- TiIrCoAl (P4mm), neutral Ir vacancy, 32-atom cell: r2SCAN DOS within ~0.4 eV of E_F 0.544 states/eV per atom
- Hf3Si2 (P4/mbm), Pt_Hf (4-fold site), 1 of 24 replaced: HSEsol DOS within ~0.4 eV of E_F 0.485 states/eV per atom